Simulation summary

distorted cubic TaN(100) without adsorbates, surface Ta atom (bonded to 5 N, and to F of the adsorbate; 0.5 Å below the adsorbate-free surface's top heavy atom; one of 2 alike) beside reacted F2 (split into 2 × F (on Ta)), surface concentration Γ = 0.65 nm⁻²
functional: r2SCAN ΔSCF on r2SCAN+rVV10 geometries
remark: its lab check passed, but had no case like this; the thin slab distorts; the surface is metastable, as it has a lower form; the slab is probably too thin, so it may be 0.4 eV off; other products may be lower
core-level Ta 4f7/2 binding-energy shift (relative to the substrate's own line): 0.31 eV
initial-state part of the Ta 4f7/2 shift (relative to the substrate's own line): 0.11 eV
final-state (screening) part of the Ta 4f7/2 shift (relative to the substrate's own line): 0.20 eV